Calculated properties

Q: What does GGA-PBE give for Zr3NbC4 [R-3m] ((0001) in-plane biaxial strain of +1%)?
A: The length of lattice vector a is 3.319 Å, the length of lattice vector c is 32.06 Å, the theoretical density is 6.753 g/cm³, the mean nearest-neighbour distance is 2.324 Å, the shortest Nb–neighbor distance in the first coordination shell is 2.287 Å and the distance from niobium to the furthest atom in its first coordination sphere is 2.287 Å.

Q: What does PBE+D3(BJ) give for Janus SnSSe [P3m1]?
A: The length of lattice vector a is 3.749 Å, the length of lattice vector c is 5.896 Å, the theoretical density is 5.316 g/cm³ and the mean nearest-neighbour distance is 2.640 Å.

Task: estimate the GGA-PBE result for ZrPbSi2O8 [Pmmm] (at 5 GPa).
Answer: length of lattice vector a 3.004 Å, b lattice parameter 6.517 Å, length of lattice vector c 6.645 Å, theoretical density 6.161 g/cm³, mean nearest-neighbour distance 1.899 Å and shortest Pb–neighbor distance in the first coordination shell 2.028 Å

Q: What does GGA-PBE give for Ag2CuSn [P3m1] (at 10 GPa)?
A: The length of lattice vector a is 2.981 Å, the length of lattice vector c is 8.789 Å, the theoretical density is 9.772 g/cm³, the mean nearest-neighbour distance is 2.709 Å, the shortest Cu–neighbor distance in the first coordination shell is 2.640 Å and the distance from copper to the furthest atom in its first coordination sphere is 2.981 Å.